Task: estimate the ensemble Monte Carlo (on r2SCAN's valleys corrected by HSE06) result for Zn$_3$Al$_2$SeS$_5$ [R3, No. 146] (bands: hse06, direction: fastest, kelvin: 300, field: 100, length: 50).
Answer: electron v$_d$,max 1.49 10⁷ cm/s, electric field to reach 90% of the maximum electron drift velocity 63 kV/cm, threshold field E$_{th}$ for peak electron velocity 84 kV/cm, drop in electron drift velocity from its peak to its value at twice the peak field 30 %, electron drift velocity under an applied field of 100 kV/cm 1.44 10⁷ cm/s and electron ⟨E⟩ at 100 kV/cm 0.263 eV

Q: What does r2SCAN give for L12 ScGa3 [Pm-3m]?
A: The density is 6.25 g/cc, the decomposition energy ΔE$_d$ (compound minus competing phases) is -45 meV atom⁻¹, the cohesive energy E$_c$ is 3.65 eV per atom and the D(E$_F$) is 0.43 per eV per atom.

Q: What does r2SCAN give for trirutile-type magnesium tantalate?
A: The energy of the self-trapped electron level below the conduction band edge is 1.51 eV and the self-trapping energy of the electron polaron is 0.32 eV.

Task: estimate the HSEsol result for Be$_8$SnSi$_8$Sb$_{15}$ [C2, No. 5].
Answer: cell volume per atom 24 Å^3/atom